Calculated properties

[r²SCAN on r²SCAN+rVV10 geometries] β-Si3N4(0001) surface with 6.0 NH2 and 6.0 NH groups per nm², Ti atom (bonded to 4 Br, and to N of the surface) of intact adsorbed TiBr4, adsorbed at an areal density of 0.67/nm² (remark: less sure, as electrons probably drifted into a level that the hole pulls down): q_Bader(Ti) with the core hole (hole charge included) = 1.61 e, adsorbate's uptake of Bader electrons in response to core ionisation (overstates the charge transfer) = 0.62
[ωB97M-V/C-PCM//B3LYP-D4] oxidative attack of aqueous peroxyacetic acid on the Si–Ge bond of the Si(OSiH3)3-GeH3 cluster used to model SiGe below its native oxide, extra explicit H2O: 3, etchant: 1 mol/L, reaction type: multistep oxidation (remark: this method missed its lab check): ΔG of the reactant complex vs. separated reactants (25 °C) = 36.7 kJ/mol, G(adduct intermediate) − G(separated reactants) at 25 °C = 90.1 kJ/mol, Gibbs energy of the second transition state relative to the separated reactants (Ge-O forms, Si-Ge breaks, O-O breaks and 2 H transfers, 25 °C) = 100.9 kJ/mol, Gibbs energy ΔG of the post-reactive complex relative to the reactants at infinite separation (25 °C) = -443.4 kJ/mol
[DFT (PBEsol)] substitutional Ti on Si sites at the (113) twin boundary in C54 TiSi2, coverage of 1.4 solute atoms per nm², with c the longest axis and a the shortest (remark: not checked against measurements): segregation energy at the most favourable site relative to the corresponding bulk TiSi2 site, negative if bound = -1.79 eV
[r²SCAN+rVV10] Ta single atom on pristine 1H-phase MoSe2 monolayer, free-standing, initial adsorption site, periodic layer of 81 atoms per supercell: highest occupied eigenvalue aligned to the electrostatic vacuum potential on the atom's side = -4.55 eV, ε_LUMO relative to E_vac on the atom's side = -3.94 eV
[r²SCAN+rVV10] 4 ML MoS2 with layer sequence (AbA)(BcB)(AbA)(BaB), stacking listed bottom to top, anions in uppercase (remark: not checked against measurements): energy of the valence band top at the Gamma point measured from the vacuum level above = -5.515 eV, VBM weight on layer 1 from the bottom = 12 %, VBM weight on layer 2 from the bottom = 48 %, VBM weight on layer 3 from the bottom = 34 %, VBM weight on layer 4 from the bottom = 6 %, energy of the conduction band bottom at K with the top-side vacuum level set to zero = -4.387 eV
[rev-vdW-DF2] the reaction SiI3N(C(CH3)(NCH3))(CH3)* → Me-amd* + SiI3* on Ru/Si-terminated CsCl-type RuSi(110), Me-amd: N,N'-dimethylacetamidinate (remark: not checked against measurements; a lower, chelated state may have been missed): reaction energy for separately adsorbed reactants and products = -1.98 eV
[ωB97X-D3(BJ)] gaseous WCp(CO)2(NO)⁻, doublet, anion of: dicarbonyl(cyclopentadienyl)(nitrosyl)tungsten: minimum center–ligand bond length r(W–C) = 1.942 angstrom, maximum centre-to-ligand W–C distance = 2.425 angstrom, W–N distance = 1.884 angstrom, θ(C–W–C) = 79 degrees, C–W–Cp bond angle = 126 degrees, C-W-N bond angle = 97 degrees
[DFT (PBEsol)] the 180° domain wall on (010) in polar orthorhombic (Pca21) ZrO2, with the tetragonal pattern kept and the polar layers shifted by half a cell, strained across the polar axis by 0% along a and -1.5% along b (remark: not checked against measurements): domain wall energy per unit area = 299.8 mJ/m², Eb for whole-wall migration by one step, oxygen staying within its cation tetrahedron = 57.1 mJ/m², ΔP across the domain wall with O confined to its cation tetrahedron = 114.6 μC/cm²
[HSE06-D3//r²SCAN+rVV10] SiH2Cl2 on a free-standing WS2 monolayer, coverage 0.72 × 10¹⁴ cm⁻², molecular state (remark: not checked against measurements): ΔE_ads (negative means binding) = -0.55 eV
[scalar-relativistic r²SCAN] pair of neutral Cu and Re atoms in vacuum, state: lowest found, energy reference: free atoms (remark: not checked against measurements): interatomic potential at 0.35 Å = 7672.4 eV, interatomic potential at 0.4 Å = 5172.4 eV, interatomic potential at 0.45 Å = 3614.8 eV, interatomic potential at 0.5 Å = 2594.1 eV, interatomic potential at 0.6 Å = 1380.4 eV, interatomic potential at 0.7 Å = 745.2 eV
[r2SCAN meta-GGA] B3-type AlN with Y at 33.3% cation-site occupancy, fully relaxed Al32Y16N48 supercell, one special quasi-random structure (remark: not checked against measurements): a lattice parameter = 4.658 angstrom
[r²SCAN-D4//ωB97X-D3(BJ)] the gas-phase dissociation C2F5Br → C2F5 + Br, parent molecule: bromopentafluoroethane (remark: not checked against measurements): ΔE_diss(0 K) = 2.83 eV
[transition-state theory on r²SCAN+rVV10] bare TiN(100), reaction Si(nPr)Cl3 → SiC3H7Cl2* + Cl* (Si(nPr)Cl3 = trichloro(propyl)silane), 1.16 nm² cell, gas at 10 Pa (remark: this method missed its lab check on sticking probabilities; its electronic state is in doubt; with estimated vibrations): Arrhenius Ea of the reaction from the adsorbed state at 250 °C = 1.36 eV, lg(A/s⁻¹) for the forward reaction of the adsorbed reactant, T = 250 °C = 13.0, log10(k/s⁻¹) from the adsorbed state at 250 °C = -0.1, log10 of the rate constant of the reverse reaction in s⁻¹ at 250 °C = -7.4, log10 of the reactive uptake coefficient at 250 °C = -1.4
[one-shot HSE06 on r²SCAN+rVV10 orbitals and geometries] a free-standing (100) film of 6 cation layers cut from polar orthorhombic (Pca21) HfO2, polar axis c, with 3 H2O taken up on each face per 25 Å² cell (remark: not checked against measurements): E_form from bulk monoclinic P21/c and free molecular H2O at 0 K = -13.7 meV per cation, parent bulk phase energy with the monoclinic (P21/c) bulk set to zero = 71.9 meV per cation
[rev-vdW-DF2] reaction CHNH2* → CNH2* + H* on Si-terminated ZrSi2(021) (axes c < a < b) (remark: this method missed its lab check): forward barrier Ea,fwd, referenced to the adsorbed reactant = 0.96 eV
[ωB97M-V/SMD//B3LYP-D4] TS1 (WO2(OH)-OWO2OH + HCl, W–O cleavage, WO3 cluster model, aq.), 3 further explicit waters, etchant at 1 mol/L, its parts already together, a path on which the metal first binds the new group; at this point: W-Cl forms: Wiberg index of the scissile W–O bond to the leaving group = 0.87, net atomic charge of the tungsten centre from intrinsic atomic orbitals = 2.10 e, IAO partial charge of the leaving oxygen atom = -0.80 e, Wiberg bond index of the forming W–Cl bond = 0.09
[PBEsol (partly with r²SCAN force constants) + T-matrix and Boltzmann transport] zinc-blende InP (F-43m), Ga on In's site, neutral, 1e20 defects/cm³ (remark: the same calculation in r2SCAN missed its lab check): κ_lat at 300 K with boundary scattering (L = 20 nm) = 3.88 W/mK, κ_lat at 300 K with boundary scattering (L = 100 nm) = 9.04 W/mK, κ_lat at 300 K with boundary scattering (L = 1000 nm) = 19.9 W/mK
[ωB97M-V/SMD//B3LYP-D4 with no outer waters] aqueous equilibrium [Ca(H2O)9]²⁺ + C2H4O7P2⁴⁻ ⇌ [Ca(C2H4O7P2)(H2O)4]²⁻ + 5 H2O, ligand, in any protonation state: 1-hydroxyethane-1,1-diphosphonate (remark: this method missed its lab check; the method's mean absolute error on like measurements is 8.1 log units): decadic logarithm of the complexation constant at 25 °C = 24.9, ΔrG° at 25 °C = -142.3 kJ/mol
[rev-vdW-DF2] the reaction CNH* → CN* + H* on Al/Ni-terminated NiAl(110) precovered with 6.4 CN per nm², 0.94 nm² cell (remark: not checked against measurements; the layer rearranges into a higher form than its reference, and a lower one may exist): reaction energy for separately adsorbed reactants and products = 0.32 eV
[RPBE on r²SCAN geometries] Al on W's site in amorphous W2N, mean over sites (remark: not checked against measurements; a learned potential made the glass; some hops don't start from their lowest state; sites were chosen for an easy hop of the host's atom): E_bind to an adjacent W vacancy (> 0 for attraction) = 0.01 eV
[PBEsol on HSE06 geometries] alpha-aluminum(III) oxide, vacancy–germanium complex (Va_Al–Ge_Al), charge 0, spin 1, about C1 symmetry, nucleus: Al with 6 O at 1.82 to 1.99 Å, 1.94 Å from the atom with the most spin (remark: the ground state is unsure): quadrupole coupling constant CQ(²⁷Al) = 3.46 MHz, local spin population from Voronoi analysis = -0.003 electrons
[HSE06 on r²SCAN+rVV10 geometries] free-standing (001) slab of polar orthorhombic (Pca21) Hf0.5Zr0.5O2 with 6 cation layers, polar axis c, Hf and Zr in alternate planes, with 1 × (O replaced by NH) on each face per 26 Å² cell, faces named by its polarization as cut (remark: not checked against measurements): parent bulk phase energy with the monoclinic (P21/c) bulk set to zero = 67.1 meV per cation
[r²SCAN on r²SCAN+rVV10 geometries] La2Si2O7 (amorphous), reaction Si-O + H2O → Si-OH + H-O of one molecule with one Si-O bond, lowest value found among bonds of this type (remark: the same calculation in r2SCAN+rVV10 missed its lab check on reaction energies; a learned potential made the glass; the search is unsure in glasses with a metal): energy of reaction from the separated gas molecule and glass, negative when energetically favored = -1.13 eV
[r2SCAN meta-GGA] Cd diffusion along the Σ5 (310)[001] symmetric tilt grain boundary in fcc Cu (remark: this method missed its lab check): energy of substitutional Cd above the most favourable Cd configuration there = 0.00 eV, relative stability of the Cd_Cu–V_Cu pair (energy above the most stable Cd state there) = 0.42 eV, relative energy of the Cd interstitial or interstitialcy, referenced to the most stable Cd state there = 0.24 eV
[PBE0-D3(BJ)//ωB97X-D3(BJ)] gas-phase dissociative electron attachment e⁻ + ZnEt(NHMe) → ZnEt + NHMe⁻ (remark: not checked against measurements): thermodynamic energy threshold E_thr at 0 K = 2.75 eV
[r²SCAN + harmonic transition-state theory] V_O defect in the interface region of a-SiO2 on a-InGaZnO4, 6.4 Å into the amorphous InGaZnO4 from interface 1, total charge +2, reaction: H in the O vacancy + H on a nearby anion → the vacancy + H2 (remark: one path at one site in one model; the reactants have a lower arrangement; only H's modes are counted, with one too many at the saddle; no tunnelling; not checked against measurements): kf,H/kf,D at 125 °C = 1.9, kf,H/kf,D at 400 °C = 1.3
[r2SCAN meta-GGA] non-crystalline In–Ga–Zn oxide with [In]:[Ga]:[Zn] = 2:2:1, In atom (bonded to 5 O and 1 H; to 5 O without the defect; 2.30 Å from the defect) at interstitial H (charge -1; as H on metal; nearest metals Zn at 1.6 Å, In at 2.3 Å, In at 2.6 Å, Ga at 3.4 Å and In at 3.6 Å) (remark: not checked against measurements; a learned potential made the glass; usually not the lowest form at this charge; without the cell's charged background, about 0.2 eV higher per unit of positive charge; with the core hole its sign may differ): initial-state In 1s core-level binding energy shift relative to the In average in the defect-free film = 0.40 eV, In 1s binding energy shift in the initial-state approximation, relative to the same atom without the defect = -0.08 eV
[r2SCAN meta-GGA] amorphous InGaZnO4, O atom (bonded to 2 Ga and 1 Zn; 3.93 Å from the defect) at an O vacancy holding one H (charge +1; as H on metal; the missing O was bonded to 1 Ga and 3 Zn; nearest metals Zn at 1.8 Å, Zn at 1.9 Å, Zn at 2.6 Å, Ga at 3.0 Å and In at 3.4 Å) (remark: such values missed their lab check; a learned potential made the glass): ¹⁷O quadrupolar coupling constant C_Q = 3.49 MHz, quadrupolar asymmetry parameter ηQ = 0.70
[transition-state theory on HSE06-D3(BJ)//r²SCAN+rVV10] otherwise clean Si(001)-(2×1) with a Ge top layer, reaction Cl* + H* → HCl(g) (recombinative desorption) at the two atoms of one dimer (Ge-Cl and Ge-H), A = 2.36 nm² per surface cell (remark: r2SCAN+rVV10 missed its lab check on barriers; the products lie above the transition state): log10 of k in 1/s for the activated step at a temperature of 400 °C = 1.1, log10 of k in 1/s for the activated step at a temperature of 600 °C = 3.9, log10 of k in 1/s for the activated step at a temperature of 800 °C = 5.6, log10 of k in 1/s for the activated step at a temperature of 1000 °C = 6.8
[r2SCAN meta-GGA] Na atom inserted into amorphous GeO2, charge state +1, EF at midgap, averaged over the lowest-energy site of each cell (remark: not checked against measurements; a learned potential made the glass): insertion energy relative to bulk Na = -3.38 eV, formation energy with μ_Na set to the energy of an isolated Na atom = -4.46 eV
[ωB97M(2)//PBE0-D3(BJ)] gas-phase reaction TiF4(PMe3) → TiF4 + PMe3 (remark: not checked against measurements): BDE at 298 K = 62.2 kJ/mol
[r²SCAN-D4//ωB97X-D3(BJ)] gas-phase ion-pair formation e⁻ + InMe(NEtMe) → InMe⁻ + NEtMe⁺ (rearranged) + e⁻ (remark: not checked against measurements): thermodynamic energy threshold E_thr at 0 K = 6.13 eV